DFT results

Calculations on the transition state of the gas-phase reaction Mo(CO)5 + B(OH)(OSiH3)2 → MoH(OB(OSiH3)2)(CO)5 (singlet path; second reactant: a molecular model of boron's hydroxyl; surface modeled: silica) with ωB97X-D3(BJ) yield an abs(ν_imag) of 1234 1/cm, a C–H distance for the extra bond between the two reactants of 1.68 Å, a C–H Mayer BO (additional inter-reactant bond) of 0.21 and a Hirshfeld fragment charge (first reactant) of 0.26 e.